Computed values

Sr2GeO2Te2 [C2/m]
functional: DFT-r2SCAN
mean distance d_avg of the 2 nearest atoms from the Te site: 2.916 Å